First-principles data

We ran r²SCAN, fully quasi-harmonic on lanthanum zirconate (La2Zr2O7) (Fd-3m) and found that its mean linear thermal expansion coefficient at 300 K within the full quasi-harmonic approximation (r2SCAN) is 10.5 10⁻⁶/K. Measurements on it find a linear thermal expansion coefficient of 9.1 10⁻⁶/K (pyrochlore, 293 to 1273 K, mean value).